Simulation summary

* corundum (aluminium oxide), chlorine dopant on an oxygen site complexed with a chlorine dopant on an oxygen site, charge +1, spin 1/2, about C1 symmetry, nucleus: O with 4 Al at 1.84 to 1.97 Å, 2.63 Å from the atom with the most spin: HSE06 (remark: this charge is never the stable one) p-orbital spin population in the atom's PAW sphere 0.051 electrons
* HfO2 [Pca21], C on O's site next to Ta on Hf's site, charge 0, spin 1/2, on the O site with 3 Hf at a mean 2.10 Å, about C1 symmetry, nucleus: O with 3 Hf at 2.03 to 2.13 Å, 2.91 Å from the atom with the most spin: HSE06 (remark: this charge is never the stable one; the electron may be partly the host's own) p-orbital spin population in the atom's PAW sphere 0.013 electrons